Calculated properties

Compound; Space group; System; Method; Remark; Result
MgNi5P2; Immm; -; SevenNet-0 (machine-learned potential); -; cell volume per atom 12.3 Å^3/atom
Ba2Ag2SeTeF2; P4mm; neutral H interstitial defect, 32 atoms/cell; DFT (LDA); -; "net spin magnetic moment per cell 1 Bohr magnetons; maximum local spin moment 0.119 Bohr magnetons"
Hf3Zr2Se10; -; neutral Se vacancy (site 3 of 5) in a sheet, 30-atom cell; optB86b-vdW; doubtful: the moment doesn't fit the electron count, so bands are partly filled on this k-mesh; "net spin magnetic moment per cell 0.667 Bohr magnetons; maximum local spin moment 0.065 Bohr magnetons"
HfAu5Zn4; P4/mmm; Ga substituting for Zn (site 1 of 2), 1 in 16; DFT-PBEsol; -; substitution energy 0.17 eV
Cs2K2OsO4; C2/m; Sb-for-Os substitution, 1 of 4 replaced; SCAN+rVV10; -; "net spin magnetic moment per cell 7 Bohr magnetons; maximum local spin moment 1.306 Bohr magnetons"
LaNi4Cu; P-6m2; -; DFT-PBEsol; -; "electronic DOS in a window of about ±0.4 eV centered on the Fermi energy 0.993 states/eV per atom; spin polarisation of the electronic states near the Fermi level -14.31 %; maximum local spin moment 0.157 Bohr magnetons"
Ta2Mo(100); C2/m; 8.0 Å thick layer; DFT-r2SCAN; -; "mean NN distance 2.648 Å; z_max − z_min of the slab's atomic positions 6.453 Å; separation of the closest pair of atoms 2.506 Å"
RbNbCl6(11-20); R-3m; 19.2 Å thick layer; DFT-PBEsol; doubtful: this method may have relaxed the cell to another structure than the given one; electron affinity χ 5.17 eV
Sr3Mg2As4; C2/m; -; PET-OMat-S (machine-learned potential); -; incompressibility 41 GPa
Ba2CaB2S6(100); C2/m; 5.0 Å thick layer; MS2; doubtful: it includes the strain energy of another functional's geometry; surface energy σ 0.50 J m⁻²
In8Te4Se3S; P3m1; Sb substituting for Te (site 1 of 4), 1 in 12; r²SCAN+D3(BJ)-ATM; -; substitution energy 1.50 eV
YHfPt4Ga2(11-20); P-6m2; 10.7 Å thick layer; DFT-r2SCAN; -; electron work function 4.29 eV
MgCo6AsP3; P-6m2; Fe-for-Co substitution (4-fold site), 1 of 18 replaced; DFT-PBEsol; -; substitution energy 0.17 eV
Bi2S2Se(100); Immm; 12.2 Å thick layer; rMS-RPBEl; -; electron affinity χ 3.66 eV
Ba2CuTeO6; I4/mmm; neutral H interstitial defect, 30 atoms/cell; DFT-PBEsol; -; "electronic DOS in a window of about ±0.4 eV centered on the Fermi energy 0.165 states/eV per atom; spin polarisation of the electronic states near the Fermi level -59.63 %; net spin magnetic moment per cell 1.968 Bohr magnetons; maximum local spin moment 0.480 Bohr magnetons"
Ga2Al2B2As5P; C2; -; DFT-HSE06; -; E_form -0.24 eV atom⁻¹
Sc4TaNb3O16; C2; -; DFT-r2SCAN; doubtful; m_h* (harmonic average over directions) 2.793 m_0
NiAl7; Fm-3m; neutral missing Ni atom, 64 atoms/cell; HSE12; doubtful; electronic DOS in a window of about ±0.4 eV centered on the Fermi energy 0.344 states/eV per atom
K4AgCl5; I4; -; N12-SX; -; calculated band gap 4.39 eV
MgAl2GeN4(100); I-42m; 9.0 Å thick layer; DFT-PBEsol; -; surface energy σ 3.60 J m⁻²
ScCoP; P31m; neutral missing P atom (next to 6 Co and 3 Sc), pure-element reservoirs, 27-atom supercell; WC; doubtful: it includes the strain energy of another functional's geometry; formation enthalpy 3.38 eV
Ti2Pd3Ag; P4/mmm; neutral Ti-on-Pd antisite (next to 4 Pd and 8 Ti), 24 atoms/cell; DFT-PBEsol; -; electronic DOS in a window of about ±0.4 eV centered on the Fermi energy 1.017 states/eV per atom
W2S3Te; C2/m; nanosheet, thickness of 2 layers; r²SCAN+D3(BJ); -; cleaving energy 0.49 J m⁻²
HgCoC4N4Se4; I-4; B substituting for C, 12.5% B; TASK; -; "net spin magnetic moment per cell 6.995 Bohr magnetons; maximum local spin moment 2.877 Bohr magnetons"